PBEsol on r²SCAN+rVV10 geometries predicts that a free-standing (101) film of 3 cation layers cut from non-polar orthorhombic (Pbcn) Hf0.5Zr0.5O2 (indexed on a 4.9 × 5.7 × 5.2 Å cell, Hf and Zr in alternate planes, bare) (remark: not checked against measurements; the film left that phase as it relaxed, and what it became depends on the search) has an excess energy per surface area (mean of both faces, relative to the crystal) of 1.196 J/m², an energy relative to the bulk monoclinic (P21/c) phase of 1163.8 meV per cation and a magnitude of the difference between its faces' vacuum levels of 0.06 eV.

r²SCAN on r²SCAN+rVV10 geometries predicts that a free-standing (111) film of 5 cation layers cut from non-polar orthorhombic (Pbcn) ZrO2 (indexed on a 5.0 × 5.6 × 5.2 Å cell, in-plane lattice relaxed, with areas as cut, bare) (remark: not checked against measurements; the Pbcn crystal isn't quite a minimum; the film left that phase as it relaxed, and what it became depends on the search) has an excess energy per surface area (mean of both faces, relative to the crystal) of 0.727 J/m², an energy relative to the bulk monoclinic (P21/c) phase of 344.6 meV per cation and a magnitude of the difference between its faces' vacuum levels of 0.00 eV.

one-shot HSE06 on r²SCAN+rVV10 orbitals and geometries predicts that a free-standing (111) film of 4 cation layers cut from polar orthorhombic (Pca21) HfO2 (polar axis c, bare) (remark: not checked against measurements; includes the effect of the field from its faces' net charge) has an excess energy per surface area (mean of both faces, relative to the crystal) of 1.325 J/m² and an energy relative to the bulk monoclinic (P21/c) phase of 536.1 meV per cation.

r²SCAN+rVV10 predicts that a free-standing (0001) film of 6 cation layers cut from wurtzite (P63mc) AlN (2×2 cell, with 2 × (F⁻ added on the positive face and H⁺ added on the negative face) per 33 Å² cell) (remark: not checked against measurements; includes the effect of the field from its faces' net charge) has an excess energy per surface area (mean of both faces, relative to the crystal and free HF at 0 K) of 0.943 J/m², an energy relative to the bulk wurtzite (P63mc) phase and free HF at 0 K of 163.5 meV per cation and an energy change from the bare film (per pair of charges put on the faces, taking up HF, negative if favorable) of -6.363 eV.